Simulation summary

Formula  System  Method  Remark  Decadic logarithm of the reactive sticking coefficient at 300 °C in the absence of blocking by the layer
decomposition of surface-bound CH₃CH₂OH to surface-bound CH₃CH₂O and H on Mo(110) with 1.8 coadsorbed CH₂CHCHCH₂ per nm²  A = 1.12 nm²  harmonic transition-state theory on optB88-vdW//rev-vdW-DF2  the same calculation in rev-vdW-DF2 missed its lab check on clean surfaces' barriers; the layer has a lower arrangement that the search missed; any barrier to entering the layer is left out  0.0
surface reaction Si₂H₆(ads) → 2 SiH₃(ads) on Ru(0001) with 2.5 preadsorbed acetylacetonate ligands per nm²  1.59 nm² cell, acac: acetylacetonate  harmonic transition-state theory on optB88-vdW//rev-vdW-DF2  the same calculation in rev-vdW-DF2 missed its lab check on clean surfaces' barriers; any barrier to entering the layer is left out  0.0